Calculated properties

CdZn2SeTe2 (Cm, No. 8) was studied in MACE-MPA-0 (machine-learned potential), where its wavenumber of the lowest-lying optical phonon at the Brillouin zone centre (negative if imaginary) equals 45.15 cm^-1.
NiCu (P-6m2, No. 187) was studied in PBEsol, where its formation energy from the elements equals 0.0 eV per atom.